crystal	symmetry	case	method	remark	result
Ga₃P₂As	C2/m, no. 12	-	r²SCAN	-	lattice parameter a 13.11 Å; unit cell dimension b 3.897 Å; cell parameter along the c axis 11.08 Å
Sc₃InAl₄N₈	Pm, no. 6	neutral aluminum monovacancy (VAl) (site 3 of 4), 48-atom cell, from the pure elements	LDA	doubtful: it includes the strain energy of another functional's geometry	formation energy E_f 9.33 eV
Ta₃In	P4/mmm, no. 123	-	SG4	-	DOS near EF (about ±0.4 eV) 0.574 states/eV per atom
CaYIr4	F-43m	-	OFR2	-	DOS near EF (about ±0.4 eV) 0.795 states/eV per atom